* full-Heusler Fe₂TaAl [Fm3̄m, No. 225]: r²SCAN's bands and phonons, by Fröhlich's formula larger of the electron and hole Fröhlich coupling constants, using r2SCAN phonons 0.3
* Mg2Sn7Te10 [P-3m1]: DFT-r2SCAN atomic volume 33.2 Å³ per atom
* CsHf₁₀Te₄ [P4/mmm, No. 123]: r²SCAN+rVV10 modulus of rigidity 30 GPa, Young's modulus of elasticity 76 GPa
* Pd₃Se₂ [R32, No. 155], (101̄1) slab: RPBE RPBE-calculated oxygen adsorption energy ΔE_O* 2.20 eV, energy of adsorption of OOH (GGA-RPBE) 4.24 eV, energy of adsorption of O minus that of OOH using the Hammer–Hansen–Nørskov revised PBE (RPBE) functional -2.05 eV
* BiAsO₃ [P2₁/c, No. 14]: DFT-HSE06 calculated minimum direct energy gap 4.07 eV
* PdO₂ (palladium dioxide) [Pnnm, No. 58]: r²SCAN+rVV10 calculated density 7.41 g/cm³, decomposition energy ΔEd (compound minus competing phases) -34 meV atom⁻¹, cohesion energy 3.89 eV atom⁻¹; vs experimental value: PdO2 (rutile, P42/mnm): density = 7.44 g/cm³ (powder, pycnometric)
* Cu₂₇Pb₂Sn₂₄Sb₄ [C2/m, No. 12]: DFT-r2SCAN atomic volume 19.4 Å³ per atom
* YB4 [P4/mbm], (221) surface: DFT-r2SCAN surface energy γ 1.98 J m-2
* AuSn₂Se₄ [R3̄m, No. 166]: r²SCAN+rVV10 calculated density 6.59 g/cm³, decomposition energy ΔEd (compound minus competing phases) 115 meV atom⁻¹, cohesion energy 3.34 eV atom⁻¹, D(EF) 0.37 per eV per atom
* Mg₅Tc₂N₈ [Pm, No. 6]: DFT-r2SCAN modulus of rigidity 45 GPa, Young's modulus of elasticity 118 GPa
* Dy₂NiSn₆ [Cmmm, No. 65]: DFT-r2SCAN (remark: 4f moments left out) total magnetic moment per atom 0.00 Bohr magnetons per atom
* Pd₂IrTe₃ [Pnma, No. 62]: DFT-r2SCAN calculated density 10.21 g/cm³, decomposition energy ΔEd (compound minus competing phases) 126 meV atom⁻¹, cohesion energy 3.93 eV atom⁻¹, D(EF) 0.67 per eV per atom
* Cs₂AgSbTe₄ [Fddd, No. 70]: r²SCAN+rVV10 atomic volume 42.5 Å³ per atom
* AgBi3 [Imm2], (051) surface: r²SCAN+rVV10 surface energy γ 0.49 J m-2
* Na₂LiNbO₄ [P2/c, No. 13], (010) slab: DFT-r2SCAN IP 5.55 eV
* TlCrGeSeS₃ [P1̄, No. 2]: DFT-HSE06 calculated minimum direct energy gap 1.72 eV, calculated Eg^SOC 1.68 eV